the lithium protactinium sulfide Li3PaS4 (P2/c, monoclinic) was studied in hybrid DFT (HSE06), where its calculated band gap equals 2.78 eV.
Within DFT (r2SCAN), ZnBaAsF (P4/nmm, tetragonal) is found to have a calculated band gap of 0.59 eV.
HgAl2Te4 (I-4) was studied in hybrid DFT (HSE06), where its calculated band gap equals 1.92 eV.
Within hybrid DFT (HSE06), Rb2SiS3 (C2/m) is found to have a calculated band gap of 3.93 eV.
LiAgF2 (R-3m) was studied in an optimally tuned hybrid with spin-orbit coupling, where its calculated band gap equals 4.57 eV.
Within DD-r2SCANH, LiDyW2O8 (lithium dysprosium tungstate) (P2/c, monoclinic) (remark: 4f levels left out) is found to have a calculated band gap of 6.09 eV.
BaLaBi2S6 (P21/c) was studied in hybrid DFT (HSE06), where its calculated band gap equals 1.33 eV.
Within hybrid DFT (HSE06), Bi3AsTe3 (P2_1/m, monoclinic) is found to have a calculated band gap of 0.38 eV.
Within hybrid DFT (HSE06), RbO6 (C2/c, monoclinic) is found to have a calculated band gap of 0.49 eV.
Within G0W0 from HSE06 with spin-orbit coupling, La2I3Cl3 (P-6, hexagonal) (start: HSE06) is found to have a calculated band gap of 4.67 eV.
the yttrium silver gallium selenide Y15Ag16GaSe32 (P1, triclinic) was studied in hybrid DFT (HSE06), where its calculated band gap equals 1.29 eV.
Hg(SCN)2 (mercury dithiocyanate) (C2/m, monoclinic) was studied in hybrid DFT (HSE06), where its calculated band gap equals 3.34 eV.